Computed values

Task: estimate the PBEsol result for blue gold (AuIn2).
Answer: min. optical phonon freq. at Γ (imag. as negative) 120.2 cm⁻¹

Q: What does PBEsol give for Al2PAs in R3m, rhombohedral?
A: The min. optical phonon freq. at Γ (imag. as negative) is 85.29 cm⁻¹.